| crystal | case | method | result |
|---|---|---|---|
| clean wz-ZnO(10-10) surface | ordered monolayer of the amine C4H11N (R-NH2 → RNH2*, R = butyl), grafting density 4.47 molecules/nm², 3 per simulation cell | rev-vdW-DF2 | n(gauche) for the tail bonds 0 per cell; average number of bonds anchoring the adsorbate to the surface 1 per molecule; mean bonding distance between nitrogen in the molecule and zinc in the surface 2.10 Å |
| bare tetragonal SrTiO3(001), TiO2-ended | ordered monolayer of the alcohol C8H18O (R-OH → RO* + H*, R = octyl, H* on a surface anion), grafting density 3.3 molecules/nm², 1 per simulation cell | rev-vdW-DF2 | n(gauche) for the tail bonds 0 per cell; average number of bonds anchoring the adsorbate to the surface 1 per molecule; adsorbate oxygen to surface titanium bond length 1.82 Å |